First-principles data

GaAs (F-43m) with Bi on 6.25% of the As sites (1.4×10²¹ cm⁻³), periodic array of neutral dopants, at the undoped r2SCAN lattice by r2SCAN (remark: not checked against measurements) => theoretical strain-only band gap change ΔE_g on doping -0.178 eV
Ge (Fd-3m) with As on 0.781% of the Ge sites (3.4×10²⁰ cm⁻³), periodic array of neutral dopants, at the undoped r2SCAN lattice by r2SCAN (remark: not checked against measurements; rough, as the carriers share unlike valleys) => theoretical strain-only band gap change ΔE_g on doping -0.010 eV